AgHf$_{4}$S$_{8}$ (space group F$\bar{4}$3m) | r2SCAN | N(E$_{F}$) with SOC: 0.29 per eV per atom
Cs$_{2}$YPuSe$_{4}$ (space group P2/m) | r²SCAN+rVV10 shifted to the HSE06 gap | calculated onset–gap separation (E$_{onset}$ − E$_{gap}$): 0.24 eV | threshold energy for direct absorption of 10 per micrometer: 3.41 eV | direct optical absorption coefficient α at λ = 589 nm: 1.1 per μm | ideal solar cell efficiency η (thickness L = 0.5 μm, direct absorption): 17.4 %
Ag$_{6}$AuZn (space group Amm2) | r2SCAN | N(E$_{F}$) with SOC: 0.28 per eV per atom
ordered Mg$_{0.5}$Zn$_{0.5}$Al$_{2}$ (space group Cmc2$_{1}$) | r2SCAN | 3d orbital population per Zn atom (occupied states): 9.9 | zinc 3d band centre (filled states only, Fermi level at zero): -7.77 eV | 3p orbital population per Al atom (occupied states): 2.4 | aluminum 3p band centre (filled states only, Fermi level at zero): -4.10 eV
Y3CuGa3Sn2 (space group P-62m) | r2SCAN | main component V$_{zz}$ of the EFG tensor at Ga: -5.17 ×10²¹ V/m² | Ga-site field-gradient asymmetry parameter: 0.90 | modulus of the gallium nuclear quadrupole coupling e²Qq/h: 21.4 MHz | highest ν$_{NQR}$(Ga): 12.0 MHz | main component V$_{zz}$ of the EFG tensor at Sn: -16.9 ×10²¹ V/m² | Sn-site field-gradient asymmetry parameter: 0.00
Y$_{3}$Sb$_{2}$As (space group P$\bar{3}$m1) | HSE06 | bandgap calculated with spin–orbit coupling (SOC): 0.00 eV
Ca3AlP3 (space group Cmce) | HSE06 | calculated minimum direct band gap: 1.88 eV | bandgap calculated with spin–orbit coupling (SOC): 1.88 eV
V$_{2}$CoPd (space group P4/mmm) | r2SCAN | Fermi-level density of states: 0.83 per eV per atom
CaMnBr$_{4}$ (space group C2/m) | r²SCAN+U+rVV10 | electron effective mass m* (in-plane): 1.3 m0 | DOS effective mass m$_{d}$* of the conduction band: 5.4 m0 | N$_{C}$ (300 K): 3.1e+20 cm^-3 | energy offset of the next same-spin conduction band: 0.30 eV | m$_{h}$: 3.2 m0 | effective mass of holes within the layers: 2.5 m0
Y$_{2}$CoZn (space group Amm2) | r2SCAN | calculated band gap: 0.00 eV
Bi$_{2}$MnTe$_{4}$ (space group R$\bar{3}$m) | HSE06 | smallest principal electron effective mass: 0.28 m0 | conduction-band effective mass along the heaviest axis: 0.63 m0 | DOS effective mass m$_{d}$* of the conduction band: 0.92 m0 | N$_{C}$ (300 K): 2.2e+19 cm^-3 | m$_{h}$: 0.50 m0 | m$_{h}$* in the lightest direction: 0.46 m0
Fe$_{3}$Pt (space group Pmmm) | r2SCAN | 3d orbital population per Fe atom (occupied states): 6.7 | iron 3d band centre (filled states only, Fermi level at zero): -3.03 eV | 5d orbital population per Pt atom (occupied states): 9.0 | platinum 5d band centre (filled states only, Fermi level at zero): -4.12 eV
AgNO$_{3}$ (space group R3c) | r2SCAN | m$_{e}$*: 1.50 m0
Dy(IO$_{3}$)$_{3}$ (space group P2$_{1}$/c) | r2SCAN (remark: 4f levels left out) | ΔE$_{hull}$: 0.0 meV per atom | density: 5.78 g/cm3 | E$_{form}$ (SOC): -1.056 eV atom⁻¹; vs lab value: Dy(IO3)3 (phase not stated): density 5.86 g/cm³ (calculated X-ray density), formation enthalpy -329 kcal/mol, or -1.1 eV/atom (298 K)
Cu$_{3}$ScSe$_{3}$ (space group R$\bar{3}$) | r2SCAN | calculated band gap: 1.02 eV
Cr$_{3}$CoN (space group Cmcm) | r2SCAN | Cr 3d partial density of states at the Fermi level per eV per Cr atom: 0.78 | Co 3d partial density of states at the Fermi level per eV per Co atom: 0.59 | N 2p partial density of states at the Fermi level per eV per N atom: 0.17
PtAlTeO6 (space group P42nm) | r2SCAN | net magnetization: 0.00 μB per atom
SrAl$_{2}$As$_{2}$ (space group P2/m) | r2SCAN | DOS effective mass m$_{d}$* of the conduction band: 0.55 m0 | N$_{C}$ (300 K): 1e+19 cm^-3 | CB1–CB2 separation: 0.22 eV | m$_{h}$: 0.53 m0 | hole density-of-states effective mass: 0.70 m0 | effective density of states in the valence band at room temperature: 1.5e+19 cm^-3
Ni$_{7}$PdPt$_{3}$ (space group P1) | r2SCAN | Ni 3d partial density of states at the Fermi level per eV per Ni atom: 1.26 | Pd 4d partial density of states at the Fermi level per eV per Pd atom: 0.65 | Pt 5d partial density of states at the Fermi level per eV per Pt atom: 0.56
Ca$_{2}$Pt$_{3}$ZnAl$_{4}$ (space group P$\bar{4}$m2) | r2SCAN | real part of the dielectric function at 633 nm: -15 | imaginary part of the relative permittivity at 633 nm: 15
IrBr$_{2}$Cl (space group C2/m) | r²SCAN+rVV10 | NN Ir–Cl separation: 2.37 Å | NN Ir–Br separation: 2.48 Å
Ba4CoTa10O30 (space group Imm2) | r²SCAN+U | E$_{VBM}$ − E$_{VBM}$(opposite spin): 0.18 eV | onset of opposite-spin states above the bottom of the conduction band: 0.00 eV
Cs$_{3}$CeU$_{2}$Te$_{6}$ (space group C2/m) | r²SCAN+rVV10 | ΔE$_{hull}$: 0.0 meV per atom | cohesive energy of the solid: 4.21 eV atom⁻¹ | density: 5.91 g/cm3 | E$_{form}$ (SOC): -1.374 eV atom⁻¹
NbNi$_{5}$ (space group Cmmm) | r2SCAN | formation energy from the elements: -0.15 eV atom⁻¹
Cu$_{14}$ZnAs (space group Amm2) | r2SCAN | minimum Cu–Cu interatomic distance: 2.51 Å | NN Cu–As separation: 2.55 Å | NN Cu–Zn separation: 2.55 Å
AgHgSI (space group Pmma) | r²SCAN+rVV10 | G: 6.3 GPa | modulus of elasticity: 17.7 GPa | Poisson's ratio (μ): 0.40 | density: 6.76 g/cm3 | modulus of hydrostatic compression: 27.5 GPa | universal anisotropy index A^U: 3.0; vs lab value: AgHgSI (low-temperature orthorhombic): density 6.68 g/cm³ (X-ray density)
Er(IO$_{3}$)$_{3}$·2H$_{2}$O (space group P$\bar{1}$) | r²SCAN+rVV10 (remark: 4f levels left out) | ∂E$_{g}$/∂p: -58.9 meV/GPa | calculated derivative of the band gap with respect to ln V: 2.35 eV | calculated logarithmic volume derivative of the minimum direct bandgap: 2.11 eV | modulus of hydrostatic compression: 39.8 GPa
GaZr$_{2}$Te$_{4}$ (space group C2/m) | r²SCAN+rVV10 | modulus of the zirconium nuclear quadrupole coupling e²Qq/h: 17.0 MHz | highest ν$_{NQR}$(Zr): 5.11 MHz
C$_{10}$H$_{12}$IN$_{5}$O$_{3}$ (space group P2$_{1}$) | r²SCAN+rVV10 shifted to the HSE06 gap | n(0): 1.80 | ion-clamped dielectric constant: 3.25 | real part of the complex refractive index at 589 nm: 1.85 | Δn(λ → ∞): 0.335 | refractive-index anisotropy at 589 nm: 0.378 | constringence: 25
Ca$_{5}$In$_{4}$Sn (space group P4/mmm) | r2SCAN | C$_{11}$: 51.6 GPa | C$_{12}$: 30.4 GPa | C$_{13}$: 32.9 GPa | C$_{33}$: 49.4 GPa | C$_{44}$: 36.9 GPa | C$_{66}$: 37.8 GPa
YCu4Ag (space group F-43m) | r2SCAN | Fermi-level density of states: 0.59 per eV per atom
La6BiP2Se3 (space group C2/m) | r²SCAN+rVV10 | main component V$_{zz}$ of the EFG tensor at Bi: 3.83 ×10²¹ V/m² | Bi-site field-gradient asymmetry parameter: 0.83 | modulus of the bismuth nuclear quadrupole coupling e²Qq/h: 39.1 MHz | highest ν$_{NQR}$(Bi): 6.14 MHz | main component V$_{zz}$ of the EFG tensor at P: 0.48 ×10²¹ V/m² | P-site field-gradient asymmetry parameter: 0.41